Simulation summary

Q: What does r2SCAN meta-GGA give for Ac3InGa5O14 [P321]?
A: The average volume of indium atoms by Bader partitioning is 11.3 Å3, the average volume of gallium atoms by Bader partitioning is 8.6 Å3, the average volume of actinium atoms by Bader partitioning is 21.9 Å3 and the average volume of oxygen atoms by Bader partitioning is 14.6 Å3.

Task: estimate the r2SCAN meta-GGA result for CuAg5Ga4 [C2/m].
Answer: average volume of copper atoms by Bader partitioning 13.9 Å3, average volume of silver atoms by Bader partitioning 18.6 Å3 and average volume of gallium atoms by Bader partitioning 15.4 Å3

Q: What does r2SCAN+rVV10 give for Ag2HgSeBr2 [Cmc2_1]?
A: The average volume of silver atoms by Bader partitioning is 22.0 Å3, the average volume of mercury atoms by Bader partitioning is 24.3 Å3, the average volume of selenium atoms by Bader partitioning is 28.3 Å3 and the average volume of bromine atoms by Bader partitioning is 31.2 Å3.

Task: estimate the r2SCAN+rVV10 result for Na2PtBr4 [I4/mmm].
Answer: average volume of sodium atoms by Bader partitioning 10.3 Å3, average volume of platinum atoms by Bader partitioning 27.4 Å3 and average volume of bromine atoms by Bader partitioning 35.9 Å3

Q: What does r2SCAN meta-GGA give for MnNiCu2 [I4/mmm]?
A: The average volume of manganese atoms by Bader partitioning is 10.7 Å3, the average volume of nickel atoms by Bader partitioning is 12.4 Å3 and the average volume of copper atoms by Bader partitioning is 12.0 Å3.

Q: What does r2SCAN meta-GGA give for Sr3CuZn2 [Pnma]?
A: The average volume of strontium atoms by Bader partitioning is 24.9 Å3, the average volume of copper atoms by Bader partitioning is 28.0 Å3 and the average volume of zinc atoms by Bader partitioning is 41.1 Å3.

Q: What does r2SCAN meta-GGA give for VWPd6 [P-6m2]?
A: The average volume of vanadium atoms by Bader partitioning is 10.0 Å3, the average volume of tungsten atoms by Bader partitioning is 14.0 Å3 and the average volume of palladium atoms by Bader partitioning is 15.6 Å3.

Task: estimate the r2SCAN+rVV10 result for Sr3Y3MgSe8 [R-3m].
Answer: average volume of strontium atoms by Bader partitioning 19.1 Å3, average volume of yttrium atoms by Bader partitioning 15.5 Å3, average volume of magnesium atoms by Bader partitioning 6.4 Å3 and average volume of selenium atoms by Bader partitioning 37.9 Å3

Q: What does r2SCAN meta-GGA give for K2ReN3 [Cmcm]?
A: The average volume of potassium atoms by Bader partitioning is 21.7 Å3, the average volume of rhenium atoms by Bader partitioning is 14.0 Å3 and the average volume of nitrogen atoms by Bader partitioning is 21.2 Å3.

Q: What does r2SCAN meta-GGA give for SrPd2Ag4 [I4/mmm]?
A: The average volume of strontium atoms by Bader partitioning is 17.6 Å3, the average volume of palladium atoms by Bader partitioning is 19.1 Å3 and the average volume of silver atoms by Bader partitioning is 19.6 Å3.

Task: estimate the r2SCAN meta-GGA result for Pt6Zn5Al [Immm].
Answer: average volume of platinum atoms by Bader partitioning 19.0 Å3, average volume of zinc atoms by Bader partitioning 10.2 Å3 and average volume of aluminum atoms by Bader partitioning 4.8 Å3

Task: estimate the r2SCAN+rVV10 result for Cs3GaBr4 [Pmn2_1].
Answer: average volume of cesium atoms by Bader partitioning 40.6 Å3, average volume of gallium atoms by Bader partitioning 32.5 Å3 and average volume of bromine atoms by Bader partitioning 45.2 Å3

Q: What does r2SCAN meta-GGA give for YGa2 [P6/mmm]?
A: The average volume of yttrium atoms by Bader partitioning is 16.9 Å3 and the average volume of gallium atoms by Bader partitioning is 22.8 Å3.

Task: estimate the r2SCAN meta-GGA result for HPTeO5 [P-1].
Answer: average volume of hydrogen atoms by Bader partitioning 1.9 Å3, average volume of phosphorus atoms by Bader partitioning 2.9 Å3, average volume of tellurium atoms by Bader partitioning 13.9 Å3 and average volume of oxygen atoms by Bader partitioning 16.7 Å3

Q: What does r2SCAN meta-GGA give for K2Na2ThO4 [C2/m]?
A: The average volume of potassium atoms by Bader partitioning is 21.0 Å3, the average volume of sodium atoms by Bader partitioning is 9.5 Å3, the average volume of thorium atoms by Bader partitioning is 19.0 Å3 and the average volume of oxygen atoms by Bader partitioning is 19.7 Å3.

Q: What does r2SCAN meta-GGA give for HfPt [Pnma]?
A: The average volume of hafnium atoms by Bader partitioning is 13.2 Å3 and the average volume of platinum atoms by Bader partitioning is 24.1 Å3.